Computed values

Pd7Hg in Fm-3m / DFT (PBEsol) / atomic volume 15.1 A^3/atom